Compound; Case; Theory; Remark; log10 of the number of barrier crossings per second per free site from the gas at 1 Torr and 400 °C; log10 of the number of barrier crossings per second per free site from the gas at 1 Torr and 600 °C; log10 of the number of barrier crossings per second per free site from the gas at 1 Torr and 800 °C; log10 of the number of barrier crossings per second per free site from the gas at 1 Torr and 1000 °C; log10 of the first-order rate constant in s⁻¹ for barrier crossing from the adsorbed state at 400 °C; log10 of the first-order rate constant in s⁻¹ for barrier crossing from the adsorbed state at 600 °C
otherwise H-covered Si(001)-2×1; reaction Si3H8(g) → Si3H7* + H* (dissociative adsorption) at the two atoms of one dimer (bare Si and bare Si), 2.36 nm² cell; transition-state theory on HSE06-D3(BJ)//r2SCAN+rVV10 with a ωB97M-V cluster correction; r2SCAN+rVV10 missed its lab check on barriers; 3.6; 2.8; 2.4; 2.1; 10.8; 11.1